formula & system & method & remark & ground-state spin multiplicity \\
\hline
gaseous P(CF3)⁺ & rearranged, cation of: (trifluoromethyl)phosphorus & ωB97M-V//ωB97X-D3(BJ) & - & 2 \\
gaseous GeF(NH2)2⁺ & cation of: diamidofluorogermanium & ωB97M-V//ωB97X-D3(BJ) & - & 1 \\
gaseous Sc(SH)⁻ & anion of: (sulfanyl)scandium & ωB97M-V//ωB97X-D3(BJ) & - & 2 \\
gaseous [V(vinyl)4]2 & - & ωB97M-V//PBE0-D3(BJ) & a ground state's spin is unsure; a species has a lower, rearranged form & 3 \\